Computed values

PBEsol run on Cu2CdGeTe4 [I-42m], Mn substituting for Cu, 1 in 8 (remark: doubtful: the moment doesn't fit the electron count, so bands are partly filled on this k-mesh) finished: net μ_spin per cell = 4.37 μ_B, largest atomic spin magnetic moment = 3.955 μ_B
r²SCAN+rVV10 run on KLaSiS4 [P2_1], strontium-on-potassium substitution (Sr_{K}), sublattice concentration 1/4 (remark: doubtful) finished: net μ_spin per cell = 0.259 μ_B, largest atomic spin magnetic moment = 0.026 μ_B